1. MgCp2 adsorbed on a free monolayer of WSe2, coverage 0.66 per nm², intact: ωB97M-V//r²SCAN+rVV10 (remark: not checked against measurements) E_ads (negative for stable adsorption) -0.62 eV
2. BCl3 adsorbed on amorphous SiO2 with 4.1 F per nm², coverage 0.69 per nm², intact: HSE06-D3//r²SCAN+rVV10 (remark: not checked against measurements; one small patch, and a learned potential made the glass; the surface is metastable, as it has a lower form; at best metastable, as a reacted form is lower in r2SCAN+rVV10) E_ads (negative for stable adsorption) -0.55 eV
3. NH adsorbate on a substrate-free MoS2 monolayer, coverage 0.72 per nm², intact: ωB97M-V//r²SCAN+rVV10 (remark: not checked against measurements) E_ads (negative for stable adsorption) -1.56 eV
4. InCl3 on am-Al2O3 with a surface OH concentration of 7.2×10¹⁴ cm⁻², coverage 0.90 per nm², intact: rev-vdW-DF2//r²SCAN+rVV10 (remark: not checked against measurements; one small patch, and a learned potential made the glass; counts from the monomer, though the vapour can be largely dimers; the surface is metastable, as it has a lower form; a bond of the surface opens) E_ads (negative for stable adsorption) -1.96 eV